First-principles data

## HgCd5Se3Te3 (Pm)
SCAN results
calculated E_g (direct): 0.171 eV

## C16H10ZnN4O2 (P-1), under 2 GPa
LDA results
calculated E_g (direct): 2.408 eV

## C6N6O3 (P21), +1.5% (001) biaxial strain
r2SCANh results
calculated E_g (direct): 3.765 eV

## CS14 (R-3m), at 0.5 GPa
HSE06+D3 results
calculated E_g (direct): 3.674 eV
reciprocal of the direction-averaged inverse hole effective mass: 2.436 m_e